Simulation summary

We ran hybrid DFT (HSE06) on Zn16Ge16AsN31 in P1, triclinic and found that its computed band gap with spin-orbit coupling is 2.48 eV. When Cs20As4PoS15F8 in Cm, monoclinic is calculated with HSEsol, the computed band gap with spin-orbit coupling is 2.21 eV and the density is 3.69 g/cm³. When Hg4Mg11SiTe16 in I-42m, tetragonal is calculated with HSEsol, the computed band gap with spin-orbit coupling is 0.65 eV, the density is 4.87 g/cm³ and the energy above competing phases is 65 meV/atom. When Ta15Ag2Li7O44 in R3, rhombohedral is calculated with DFT (r2SCAN), the computed band gap with spin-orbit coupling is 0.67 eV.